Simulation summary

- CdInBiSe [R3m]: PET-OMat-S (machine-learned potential) G_VRH 14.67 GPa, polycrystalline Young's modulus (Hill) 38.46 GPa, elastic constant C11 56.79 GPa, elastic constant C12 23.68 GPa, elastic constant C13 20.60 GPa, elastic constant C33 61.96 GPa
- tetragonal Ge2TaTiV2 [No. 99]: PET-OMat-S (machine-learned potential) atomic volume 15 A^3/atom